First-principles data

Nb2NiGe2 (space group C2/m, monoclinic) was studied in DFT (r2SCAN), where its lattice constant a equals 9.733 Å, its lattice constant b equals 3.771 Å, its lattice constant c equals 9.325 Å, its density equals 8.558 g/cm³, its mean distance to the nearest neighbour equals 2.426 Å and its β of the conventional cell equals 117.9 °.

Within SevenNet-0 (machine-learned potential), the (100) surface plane of VW (space group Cmmm, orthorhombic) (7.7 Å slab) is found to have a surface energy of 4.6 J/m².

P substituting for O (site 2 of 2) in GeO2 (space group I-4) (1 in 24) was studied in DFT (r2SCAN), where its substitution energy equals 4.1 eV.

Germanium-site arsenic (4-fold site) in Sr2AgGa4Ge3 (space group C222, orthorhombic) (site fraction 1/9) was studied in SCAN (remark: doubtful: it includes the strain energy of another functional's geometry), where its substitution energy equals 0.0 eV.

Neutral silver on the barium site in BaAgO2 (space group P4/mmm, tetragonal) (pure-element reservoirs, 32-atom supercell) was studied in DFT (r2SCAN), where its formation energy equals 7.2 eV.

Within DFT (LDA), Pb substituting for Ta in ferroelectric LiTaO3 (space group R3c) (1 in 8) is found to have a net spin moment of the cell of 0.999 μB and a largest spin moment on one atom of 0.107 μB.

Within PBEsol+D3(BJ), Mg3CuAl3Ge2 (space group P-62m, hexagonal) is found to have a theoretical band gap of 0.0 eV.

Within HSE06@PBE, an isolated sheet of ordered GaSe0.5S0.5 (space group R3m, rhombohedral) (1L nanosheet) is found to have a theoretical band gap of 3.1 eV.

The (110) surface plane of TaRu3Al2 (space group P4/mmm, tetragonal) (4.3 Å slab) was studied in DFT-PBEsol, where its density of states within about 0.2 eV of the Fermi level equals 1.240 states/eV per atom.

A neutral Hg-on-Cd antisite in CdHgSSe (space group Pmn21) (32-atom cell, from the pure elements) was studied in DFT-PBEsol, where its formation energy equals 0.8 eV.

Within DFT-PBEsol, gold-site cadmium in Ca4AuAg2In (space group R-3m, rhombohedral) (site fraction 1/4) is found to have a density of states within about 0.4 eV of the Fermi level of 0.606 states/eV per atom.

Within DFT (LDA), the (100) surface plane of SrCd2Ge2 (space group I4/mmm, tetragonal) (8.9 Å slab) is found to have a work function of 3.7 eV.